Computed values

DFT-r2SCAN run on Mo2Pd10CuAg3 in Amm2 finished: mass per unit volume = 11.27 g/cc, mean nearest-neighbor separation = 2.727 angstrom, lattice parameter a = 5.575 angstrom, unit-cell edge length b = 5.578 angstrom, cell parameter along the c axis = 15.57 angstrom, average nearest-neighbor distance around Ag (CN = 12) = 2.818 angstrom
DFT (LDA) run on MgCd2S2Te in P3m1 (remark: doubtful: it includes the strain energy of another functional's geometry) finished: formation energy from the elements = -0.76 eV atom⁻¹
HSE12s run on Sc4Ag2CuAl in R-3m, neutral scandium-site vacancy (8-fold site), simulation box of 32 atoms finished: electronic density of states near the Fermi level (within about 0.4 eV) = 0.579 states/eV per atom
HISS run on Pd3In in Pmmn, mercury-for-indium substitution, 1 of 8 replaced finished: electronic density of states near the Fermi level (within about 0.4 eV) = 0.255 states/eV per atom